rev-vdW-DF2 predicts that Mo occupying a single Al vacancy 2.7 Å below the γ-TiAl(110) surface with Al termination (planes indexed using the cell with four atoms) (remark: this method missed its lab check on pure metals) has a substitution energy of Mo for Al relative to bulk Mo and bulk Al of 0.80 eV and a segregation energy relative to the equivalent site 5.5 Å below the surface (negative if this site is favored) of 0.10 eV. HSE06 on r2SCAN geometries gives an O atom (bonded to 1 Ga and 3 Zn; 3.22 Å from the defect) at an O vacancy (charge 0; the missing O was bonded to 1 In, 1 Ga and 1 Zn; nearest metals Ga at 1.5 Å, Zn at 1.6 Å, In at 2.1 Å, In at 3.2 Å and In at 3.4 Å) in amorphous 4:2:3 indium-gallium-zinc oxide (remark: such values missed their lab check; a learned potential made the glass; the sign means little, as η is near 1) an oxygen-17 quadrupolar coupling C_Q of 3.30 MHz. transition-state theory on optB88-vdW//r2SCAN+rVV10 predicts that the reaction O-H* + HfCp(OMe)3 → O-Hf(OMe)3* + CpH (HfCp(OMe)3 = (cyclopentadienyl)trimethoxohafnium) on amorphous Al$_{2}$O$_{3}$ surface with an OH density of 7.2 nm⁻² (cell footprint 1.11 nm², gas pressure set to 10 Pa) (remark: r2SCAN+rVV10 missed its lab check on sticking probabilities; a higher saddle may lie on the way; a lower path may exist; crowded by its periodic images; one patch of a glass that a learned potential made; other bonds change too; the slab has a lower form; with estimated vibrations) has a log10 of the first-order rate constant for reaction of the adsorbed species, in s⁻¹, at 250 °C of 3.4. HISS predicts that O interstitial in amorphous Ga$_{2}$O$_{3}$ (site that forms a peroxide in charge state 0, with O–Ga bond lengths of 1.93 and 1.96 Å for one O and 2.03 and 2.12 Å for the other, E$_{F}$ at the CBM, referenced to ½O$_{2}$) (remark: a learned potential made the glass; not checked against measurements, and a related check on crystals missed; a single hole may be bound too weakly; one site in one model; a lower form of another sort isn't counted) has an energy of formation for charge state -1 of -0.38 eV. r2SCAN+rVV10 gives the band of the antisymmetric Hf-N stretch of N bonded to two C and Hf (mixed with the rock of CH3 bonded to C; skeletal bend at N bonded to two C and Hf; one mode per cell) at the reacting site after the step Si-H* + Hf(NEtMe)4 → Si-Hf(NEtMe)3* + HNEtMe on Si(111), with one H on each top Si atom (1.2 nm² cell) (remark: not checked against measurements; this method's intensities are noisy on Si and Ge, and weak ones by twofold or more; the product may have lower forms) an integrated IR absorption intensity per cell, polarised along the surface normal of 0.0 km/mol. RPBE//rev-vdW-DF2 predicts that the reaction SiCl3F* → SiCl3* + F* on Ni-terminated δ-Ni2Si(100) (axes b < a < c) (remark: only an estimate, as no saddle converged) has a transition-state level on the energy profile, with the gas-phase reactant as zero of 1.12 eV. rev-vdW-DF2 gives MoO$_{2}$F$_{2}$* → MoOF$_{2}$* + O* on Mo(321) (remark: this method puts whole depositions too far uphill) an energy of reaction with all species adsorbed separately of -0.29 eV. RPBE gives β-dimolybdenum nitride (remark: not checked against measurements; the lattice has imaginary phonons at 295 K in one or more functionals) an A$_{FS}$ (sum of spin-up and spin-down) of 38.3 Å⁻², an average Fermi velocity of 4.24 ×10⁵ m/s and a DOS at E$_{F}$ of 0.788 states/(eV atom). rev-vdW-DF2 predicts that the reaction Co(Me-amd)* + H* → Co* + HMe-amd* on Al/Co-terminated CoAl(110) (HMe-amd: N,N'-dimethylacetamidine, Me-amd: N,N'-dimethylacetamidinate) (remark: the program warned about an electronic state) has a Co-N bond length in the transition state (breaking bond) of 3.10 Å, a N–H distance in the transition state, forming bond of 1.34 Å, a magnitude of the imaginary frequency at the transition state in the rigid-slab approximation of 1001 1/cm, a net Bader charge of the adsorbate at the transition state of -0.85 e and an E$_{ZPE}$(TS) − E$_{ZPE}$(IS) of -0.04 eV. DD-r2SCAN predicts that strontium on the aluminum site (SrAl) in wurtzite aluminum nitride in P6$_{3}$mc, No. 186 (energetically preferred configuration in each charge state) (remark: not checked against measurements) has a (0/1+) level relative to the valence band maximum of 1.27 eV, a linear pressure coefficient of ε(+1/0) − E$_{VBM}$ of -1 meV/GPa and a linear pressure coefficient of E$_{CBM}$ − ε(+1/0) of 45 meV/GPa. PBEsol on r2SCAN geometries gives Rh migration by the vacancy mechanism in Rh in Fm-3m (self-diffusion) (remark: not checked against measurements) a barrier to long-range 3D migration of 2.09 eV. HISS gives vacant O site near the boundary between HfO$_{2}$ and GaN(0001) (GaN(0001)/a-HfO$_{2}$, Ga face, interface 1, 2.5 Å into a-HfO$_{2}$, site coordinated by 3 Hf) (remark: one site in one model; the defect moves or rebonds away from this site; a lower structure may be missing; the same calculation in HSE06 missed its lab check) an effective correlation energy U_eff at charge state +1 of -0.75 eV.